DFT results

At the r2SCAN level, an O atom (bonded to 2 In, 1 Ga and 1 Zn; 3.58 Å from the defect) at interstitial H (charge -1; as a hydroxyl; nearest metals Ga at 2.4 Å, Zn at 2.6 Å, In at 2.8 Å, Zn at 3.3 Å and Zn at 3.4 Å) in InGaZnO4 in a low-density amorphous state at 4.75 g/cm³ (remark: not checked against measurements; a learned potential made the glass; metals trap two of the electrons, and in HSE06 such forms are almost never as stable as charge +1; includes a lasting rearrangement of the glass; without the cell's charged background, about 0.2 eV higher per unit of positive charge; with the core hole its sign may differ) shows an O 1s binding energy shift without final-state effects, relative to the O average in the defect-free film of -0.27 eV and an initial-state O 1s core-level binding energy shift relative to the same atom in the defect-free structure of -0.21 eV.